We ran DFT-HSE06 on tetragonal CdCl₂F₂Rb₂ (#139) and found that its bulk modulus is 25 GPa.
When tetragonal Al₂GaHf (#123) is calculated with DFT-PBEsol, the bulk modulus is 108 GPa.
When monoclinic ordered In₀.₅Ga₀.₅S₀.₂₅Te₀.₂₅Se₀.₅ (#6) is calculated with rVV10, the bulk modulus is 26 GPa.
When orthorhombic Al₅N₄P (#44) is calculated with DFT-PBEsol, the bulk modulus is 162 GPa.
When ScIrRhSi2 (I-4m2) is calculated with SevenNet-l3i5 (machine-learned potential), the bulk modulus is 169 GPa.
When tetragonal Ge₁₃Pb (#119) is calculated with DFT-PBEsol, the bulk modulus is 61 GPa.
We ran DFT-PBEsol on orthorhombic ordered Sc₀.₇₅Al₀.₂₅N (#65) and found that its bulk modulus is 220 GPa.
When Cu4Co4Pt2MnNi (I4/mmm) is calculated with MACE-MPA-0 (machine-learned potential), the bulk modulus is 165 GPa.
When tetragonal Ni₃RuY₄ (#123) is calculated with PET-OMat-S (machine-learned potential), the bulk modulus is 87 GPa.
When monoclinic ordered Zn₀.₅Hg₀.₅Te₀.₅Se₀.₅ (#8) is calculated with DFT-PBEsol, the bulk modulus is 51 GPa.
We ran DFT-PBEsol on rhombohedral Al₂Ir₃Zr₂ (#166) and found that its bulk modulus is 184 GPa.
We ran EAM (force field) on CoPt2Pd (P4/mmm) and found that its bulk modulus is 252 GPa.
When monoclinic Ag₂CdS₃SeSn (#6) is calculated with DFT-PBEsol, the bulk modulus is 53 GPa.
When orthorhombic AsIn₃P₂ (#44) is calculated with PET-OMAD-S (machine-learned potential), the bulk modulus is 61 GPa.
We ran DFT-HSE06 on cubic BHf₃In (#221) and found that its bulk modulus is 132 GPa.
We ran PET-OMat-S (machine-learned potential) on tetragonal Pt₂SrTa₂ (#139) and found that its bulk modulus is 99 GPa.
We ran rVV10 on monoclinic ordered Sn₂Te₂Se₀.₅S₀.₅ (#10) and found that its bulk modulus is 38 GPa.
We ran DFT-PBEsol on rhombohedral AsIn₄NP₂ (#160) and found that its bulk modulus is 70 GPa.
We ran PET-OMat-S (machine-learned potential) on rhombohedral AgAuNi₃Sn (#160) and found that its bulk modulus is 110 GPa.
When cubic AlN₃Zr₄ (#221) is calculated with DFT-HSE06, the bulk modulus is 187 GPa.
We ran DFT-PBEsol on trigonal C₄GeHfTi₂ (#156) and found that its bulk modulus is 164 GPa.
We ran DFT-PBEsol on tetragonal InRu₃V₂ (#123) and found that its bulk modulus is 218 GPa.
When tetragonal CoNb₄PdTi₆ (#139) is calculated with MACE-MPA-0 (machine-learned potential), the bulk modulus is 138 GPa.
We ran DFT-PBEsol on tetragonal Co₈Pd (#139) and found that its bulk modulus is 232 GPa.